First-principles data

[HSE03] Ru2Al3Ga (C2) (remark: doubtful: it includes the strain energy of another functional's geometry): ΔE_mix vs. Fddd RuAl2 and Fddd RuGa2 = -6.080 meV atom⁻¹